Formula & Symmetry & Theory & Shear elastic modulus [GPa] & Young's modulus (Y) [GPa] & Lateral contraction ratio ν & Crystal density [g/cc] & Bulk modulus [GPa] & Universal anisotropic index & experimental value \\
\hline
Nb3AlB8 & P6/mmm & DFT-r2SCAN & 169 & 415 & 0.23 & 5.97 & 254 & 0.74 & - \\
Ba$_4$In$_3$Sn & Pmm2 & DFT-r2SCAN & 14.2 & 35.9 & 0.26 & 5.09 & 25.0 & 0.32 & - \\
CuInHfS$_4$ & Imma & DFT-r2SCAN & 34.8 & 91.6 & 0.31 & 5.59 & 82.3 & 0.50 & - \\
CuMnTeO$_6$ & P4$_2$nm & r2SCAN+U & 73.5 & 196 & 0.33 & 6.07 & 188 & 0.60 & - \\
hafnium triselenide & P2$_1$/m & r2SCAN+rVV10 & 24.4 & 60.6 & 0.24 & 7.30 & 35.3 & 2.3 & - \\
Mg$_5$InSn$_6$ & Immm & DFT-r2SCAN & 10.1 & 28.3 & 0.41 & 5.46 & 49.9 & 1.6 & - \\
Sb$_2$SeS$_2$ & C2/m & r2SCAN+rVV10 & 10.8 & 27.5 & 0.28 & 4.84 & 15.7 & 5.3 & - \\
LiAuI$_4$ & P2$_1$/c & r2SCAN+rVV10 & 8.5 & 22.0 & 0.29 & 5.93 & 17.0 & 0.88 & - \\
C$_4$H$_7$BrINS$_2$ & Cc & r2SCAN+rVV10 & 5.5 & 14.5 & 0.32 & 2.57 & 13.0 & 1.5 & - \\
Hf2ON2 & P1 & DFT-r2SCAN & 109 & 282 & 0.29 & 10.5 & 226 & 0.03 & - \\
cobalt dioxide & Pnnm & r2SCAN+U & 152 & 378 & 0.24 & 6.03 & 244 & 0.46 & - \\
V$_4$Rh$_5$In & P4/mmm & DFT-r2SCAN & 95.3 & 249 & 0.31 & 9.73 & 214 & 0.66 & - \\
Mn$_6$Co$_5$Ga & Cmmm & DFT-r2SCAN & 99.9 & 246 & 0.23 & 7.82 & 152 & 0.65 & - \\
silver bismuth sulfide & R$\bar{3}$m & DFT-r2SCAN & 18.5 & 50.7 & 0.38 & 7.11 & 66.7 & 0.69 & AgBiS2 (room-temperature phase, hexagonal, P-3m1): density = 6.94 g/cm³ (298 K, X-ray) \\
Ca$_2$YPd$_3$ & Cmmm & DFT-r2SCAN & 27.4 & 72.2 & 0.32 & 6.26 & 65.6 & 0.06 & - \\
BiMgF$_5$ & C2/c & DFT-r2SCAN & 28.9 & 77.0 & 0.33 & 5.19 & 75.6 & 4.4 & - \\